DFT results

## SnSi6C7 in R3m, -2.25% [0001] uniaxial strain, lateral dimensions fixed
PET-MAD-S 1.6+D3(BJ) (machine-learned potential) results
energy relative to the unstrained cell: 8.824 meV/atom
uniaxial stress, positive in tension: -11.59 GPa

## In2GaPAs2 in P3m1, uniaxial strain ε = +3% along [0001]
DFT (PBEsol) results
energy relative to the unstrained cell: 7.416 meV/atom
uniaxial stress, positive in tension: 3.159 GPa

## zinc-blende Sn0.5Ge0.5, biaxially strained by -1.5% in the (110) plane, cell otherwise fixed
GFN1-xTB (tight binding) results
energy relative to the unstrained cell: 5.795 meV/atom
mean in-plane stress, positive in tension: -2.307 GPa

## YScSi2O7 in C2, strained +3.6% in shear between [010] and [100]
DFT (LDA) results
energy relative to the unstrained cell: 2.856 meV/atom
shear stress: 2.147 GPa

## Au9InSn2 in P2, +3.6% biaxial strain in the (001) plane, other dimensions held
DFT (r2SCAN) results
remark: doubtful
energy relative to the unstrained cell: 32.22 meV/atom

## ScInGa2O6 in R3, biaxially strained by +2.4% in the (0001) plane, cell otherwise fixed
MACE-MPA-0 (machine-learned potential) results
energy relative to the unstrained cell: 16.32 meV/atom
mean in-plane stress, positive in tension: 9.201 GPa

## Ni2GeSi in Pmm2, +2.4% uniaxial strain along [001]
MACE-MPA-0 (machine-learned potential) results
energy relative to the unstrained cell: 5.972 meV/atom
uniaxial stress, positive in tension: 6.153 GPa

## TaMo2 in Fmmm, +1.5% biaxial strain in the (001) plane
MACE-MPA-0 (machine-learned potential) results
energy relative to the unstrained cell: 9.259 meV/atom
mean in-plane stress, positive in tension: 5.765 GPa